DFT results

- (10-11)[1-210] symmetric tilt grain boundary in hcp Ru: RPBE (remark: not checked against measurements) work of separation, W_sep 4.85 J/m²
- β-Si₃N₄(0001) surface with 6.0 NH₂ and 6.0 NH groups per nm², C atom (in C2H7AlN; bonded to 2 H, C and Al) of the adsorbed product of the step N-AlEt2* + NH3 → N-AlEt(NH2)* + C2H6 (earlier: AlEt3 monomer binds at N-H and loses Et as C2H6), surface coverage 0.67 nm⁻²: r²SCAN on r²SCAN+rVV10 geometries (remark: the product may have lower forms) ground-state Bader charge of C -0.54 e, final-state Bader charge of C, including the core-hole charge -1.25 e, adsorbate Bader electron gain in the core-hole state (overstates charge transfer) 0.14